{"formula": "rhombohedral AlHf₂C", "sg": "R3̄m", "xc": "PET-OMAD-S (machine-learned potential)", "remark": "without LO-TO splitting", "highest-frequency Γ mode without LO–TO splitting [cm^-1]": 603}
{"formula": "tetragonal Ni₂Rh₂AsP", "sg": "P4mm", "xc": "PBEsol+DMFT", "largest long-lived d-shell local moment in the paramagnetic state [Bohr magnetons]": 0.026, "instantaneous d-shell moment (maximum over sites) [Bohr magnetons]": 1.193, "quasi-particle mass in units of the bare band mass": 1.166}
{"formula": "rhombohedral Al₅N₂P₃", "sg": "R3m", "xc": "BEEF-vdW", "formation energy [eV atom⁻¹]": -0.63}
{"formula": "SrCu2O3", "sg": "Pmmn", "xc": "r2SCAN", "formation energy [eV atom⁻¹]": -1.51}
{"formula": "cooperite (platinum monosulfide)", "xc": "r2SCAN", "a-axis lattice constant [Å]": 3.497, "unit cell dimension c [Å]": 6.111, "crystal density [g/cm^3]": 10.10, "average nearest-neighbour interatomic distance [Å]": 2.322, "minimum first-shell coordination distance d_min of Pt [Å]": 2.322, "longest Pt bond length in the first coordination shell [Å]": 2.322, "measured": "a = 3.47, c = 6.12 Å (cooperite), density = 10.254 g/cm³ (cooperite, 298 K, X-ray diffraction)"}
{"formula": "tetragonal Al₂InPAs₂", "sg": "I4̄m2", "case": "under an applied pressure of 3 GPa", "xc": "r2SCAN", "a-axis lattice constant [Å]": 4.011, "unit cell dimension c [Å]": 17.03, "crystal density [g/cm^3]": 4.237, "average nearest-neighbour interatomic distance [Å]": 2.428, "minimum first-shell coordination distance d_min of As [Å]": 2.422, "longest As bond length in the first coordination shell [Å]": 2.574}
{"formula": "orthorhombic Ag₃Zr₆TiHf₂", "sg": "Cmmm", "case": "biaxially strained by +3% in the (001) plane", "xc": "r2SCAN", "softest optical mode frequency at q = 0 (negative if unstable) [cm^-1]": 71.29}
{"formula": "tetragonal KRb₂CsH₄", "sg": "P4/mmm", "xc": "r2SCAN", "remark": "doubtful: the cell and its end members may not have kept one structure", "formation energy referenced to the Pm3̄m phases of Rb₃KH₄ and Cs₃KH₄ [meV per atom]": 8.778}
{"formula": "orthorhombic TlLaOSe₂", "sg": "Aem2", "xc": "PBEsol", "directionally averaged hole effective mass (harmonic mean) [m₀]": 0.489}
{"formula": "hexagonal ZnAgIn", "sg": "P6̄m2", "xc": "PBEsol", "stiffness matrix element C44 [GPa]": -6.19}
{"formula": "tetragonal Nb₂Ti₂N₃", "sg": "I4/mmm", "xc": "PBEsol", "formation energy [eV atom⁻¹]": -1.50}
{"formula": "Ba2Cu2CoO2Se2", "sg": "I4/mmm", "xc": "PET-OMat-S (machine-learned potential)", "remark": "doubtful: it relaxed to a cell whose proportions differ from the given one's by over 8%", "average volume per atom [Å³/atom]": 18.9}
{"formula": "orthorhombic C₄N₆", "sg": "Cmce", "case": "under an applied pressure of 2 GPa", "xc": "r2SCAN+D3(BJ)", "softest optical mode frequency at q = 0 (negative if unstable) [cm^-1]": 80.32}
{"formula": "rhombohedral Zn₂Hg₃S₅", "sg": "R3m", "xc": "r2SCAN", "average volume per atom [Å³/atom]": 23.3}
{"formula": "In3AlP2N2", "sg": "Pmm2", "xc": "PET-MAD-S 1.6 (machine-learned potential)", "formation energy [eV atom⁻¹]": -0.29}
{"formula": "tetragonal SnHgCs₂Te₄", "sg": "I4̄2m", "xc": "LDA", "bulk modulus K [GPa]": 21}
{"formula": "tetragonal GaSb₂O₄Br", "sg": "P4/mmm", "xc": "PBEsol", "effective mass of electrons [m₀]": 0.23}
{"formula": "tetragonal SnTiO₄", "sg": "I4̄m2", "xc": "r2SCAN", "calculated direct band gap [eV]": 3.133}
{"formula": "trigonal Au₉Ni₂Li", "sg": "P3̄m1", "xc": "r2SCAN", "remark": "doubtful: the average over energy may be far from the value at the Fermi level itself, and can even change the other way", "average DOS within approximately ±0.4 eV of the Fermi level [states/eV per atom]": 0.586}
{"formula": "Sn3Ge4C", "sg": "P3m1", "case": "+2% uniaxial strain along [0001], other dimensions held", "xc": "PBEsol", "softest optical mode frequency at q = 0 (negative if unstable) [cm^-1]": 35.27}
{"formula": "tetragonal PbSrBr₄", "sg": "P4/mmm", "xc": "PBEsol", "average volume per atom [Å³/atom]": 32.3}
{"formula": "NbTa2W3", "sg": "P4/mmm", "xc": "r2SCAN", "formation energy [eV atom⁻¹]": -0.08}
{"formula": "hexagonal NbZrHf₂N₄", "sg": "P6̄m2", "xc": "PBEsol", "softest optical mode frequency at q = 0 (negative if unstable) [cm^-1]": 89.03, "300 K lattice-scattering resistivity in the basal plane [μΩ·cm]": 69.13, "ρc (phonon-limited, 300 K) [μΩ·cm]": 13.51, "electron-phonon coupling strength λ": 0.496, "mean free path of electrons at 300 K [nm]": 5.174}
{"formula": "TaPd2Zn", "sg": "P4/mmm", "xc": "PBEsol", "remark": "without LO-TO splitting", "highest-frequency Γ mode without LO–TO splitting [cm^-1]": 211}
{"formula": "monoclinic SnCu₂MgTe₃Se", "sg": "Cm", "xc": "PBEsol", "average volume per atom [Å³/atom]": 27.8}
{"formula": "orthorhombic PbCd₄S₃Se₂", "sg": "Imm2", "xc": "PBEsol", "formation energy [eV atom⁻¹]": -0.53}
{"formula": "tetragonal Co₂MnMg", "sg": "P4/mmm", "xc": "TM", "average volume per atom [Å³/atom]": 12.2}
{"formula": "monoclinic B₄As₃P", "sg": "Cm", "xc": "PBEsol", "average volume per atom [Å³/atom]": 13.0}
{"formula": "hexagonal AgCuLa₂Ge₂", "sg": "P6̄m2", "xc": "vdW-DF-cx", "remark": "doubtful: it includes the strain energy of another functional's geometry", "formation energy [eV atom⁻¹]": -0.62}
{"formula": "monoclinic TlLa₂NaTe₄", "sg": "P2/m", "xc": "MACE-MPA-0 (machine-learned potential)", "formation energy [eV atom⁻¹]": -1.30}
{"formula": "Ba2MgS2Cl2", "sg": "I4/mmm", "xc": "PET-OMat-S+D3(BJ) (machine-learned potential)", "remark": "without LO-TO splitting", "highest-frequency Γ mode without LO–TO splitting [cm^-1]": 386}
{"formula": "tetragonal TaYGe", "sg": "P4/nmm", "xc": "PBEsol", "a-axis lattice constant [Å]": 3.992, "unit cell dimension c [Å]": 7.721, "crystal density [g/cm^3]": 9.244, "average nearest-neighbour interatomic distance [Å]": 2.819}